With PBEsol, we obtain for CaPtAuIn (space group R3m) (at the lattice parameters of SrPtAuIn) a ρ(300 K) of 24 micro-ohm cm.

Calculations on ordered Zn₂Si₀.₅Ge₀.₅O₄ (space group F4̄3m) with r2SCAN+D3(BJ)-ATM yield a relative permittivity εr (electronic contribution, averaged over directions) of 3.863, a directionally averaged long-wavelength refractive index of 1.965 and a birefringence (ne − no) of 0.000.